Within PBEsol ΔSCF on HSE06 geometries, a Si atom (bonded to 1 P at 2.29 Å and 3 Si at 2.34 to 2.40 Å; bonded to the added P; 1.8 Å into the Si from the interface) at a Si dangling bond (backed by three Si) with P in place of the Si (charge 0; 0.5 Å into the Si from the interface) in a stack of HfO$_{2}$ on (001)-oriented Si (remark: atoms' shifts narrowly missed their lab check; one small model of the interface; the frozen core made Si's shifts 12% too large in test molecules) is found to have a Si 2p core-level shift relative to the mean binding energy inside defect-free Si of 0.36 eV, a Si 2p binding energy shift due to initial-state effects, relative to the line averaged over the silicon interior before the defect is introduced of 0.33 eV and a core-hole relaxation contribution to the Si 2p photoelectron binding-energy shift, with zero at the mean line inside the defect-free silicon of 0.03 eV.
Within TASK on r2SCAN+rVV10 geometries, a shorted capacitor of polar (Pca21) Hf0.5Zr0.5O2 (111) between Ru(0001) electrodes (6 cation planes thick, ordered alloy, hcp Ru strained to fit the film, abrupt single-domain model, polarization counted from cubic fluorite, with Ta in place of all the outermost cations and 1/2 O added for each outermost cation at its top interface, at the top electrode) (remark: the same calculation in r2SCAN+rVV10 missed its lab check; includes any change in the interface's bonding) is found to have a change in electron barrier height on polarisation reversal (pointing away from the electrode minus towards it) of -0.03 eV.
A Ru$_{i}$ center in corundum (aluminum(III) oxide) (net spin 2 μB at charge +4 and 1 μB at charge +3) was studied in DD-r2SCAN (remark: the same atoms are lower as another defect; it has rearranged away from the named sites; an unsure charge correction; such values missed their lab check), where its vertical emission energy for radiative capture of an electron by the defect in charge state +4 equals 7.09 eV, its vertical photoionization energy for electron emission from charge state +3 equals 9.33 eV, its vertical emission energy for radiative capture of a hole by the defect in charge state +3 equals 0.82 eV and its Franck-Condon photoionization energy for hole release from charge +4 equals 3.06 eV.
the gas-phase reaction SiCl3(Me-amd) → SiCl2(Me-amd) + Cl (Me-amd: N,N'-dimethylacetamidinato) was studied in PBE0-D3(BJ), where its Si-Cl internuclear distance to the outgoing ligand in the undissociated reactant equals 2.117 Å, its cumulative Wiberg-Mayer bond order of the leaving ligand to the remaining fragment equals 0.74, its inverse compliance constant of the breaking bond equals 198 N/m, its net Bader charge on the leaving group in the reactant equals -0.77 e and its vertical bond dissociation energy, electronic energy only equals 469 kJ/mol.